DFT results

At the r²SCAN level, P trapped at a vacancy of Ti in TiN [Fm-3m] (remark: not checked against measurements; the small cell strains the interstitial, raising its energy) shows a log10 of the vacancies per host atom needed to trap half of the P (100 °C) of -69.2, a log10 of the vacancies per host atom needed to trap half of the P (400 °C) of -38.5 and a log10 of the vacancies per host atom needed to trap half of the P (800 °C) of -24.3. According to r2SCAN+rVV10 on rescaled r2SCAN geometries, P trapped at a vacancy of Co in CoSi2 [Fm-3m] (remark: not checked against measurements) has a log10 of the vacancies per host atom needed to trap half of the P (100 °C) of -24.6, a log10 of the vacancies per host atom needed to trap half of the P (400 °C) of -13.6 and a log10 of the vacancies per host atom needed to trap half of the P (800 °C) of -8.5. According to PBEsol on rescaled r2SCAN geometries, P trapped at a vacancy of Si in ZrSi2 [Cmcm] (the lowest of the inequivalent Si sites) (remark: not checked against measurements) has a log10 of the vacancies per host atom needed to trap half of the P (100 °C) of -56.6, a log10 of the vacancies per host atom needed to trap half of the P (400 °C) of -31.3 and a log10 of the vacancies per host atom needed to trap half of the P (800 °C) of -19.6.